DFT results

## bare Pt(111) surface, ordered monolayer of the sulfonic acid C4H10O3S (R-SO3H → RSO3* + ½ H2, R = butyl), coverage 4.28 molecules nm⁻², 2 per surface cell
r²SCAN+rVV10 on rev-vdW-DF2 geometries results
remark: not checked against measurements
work function Φ of the uncoated substrate: 5.84 eV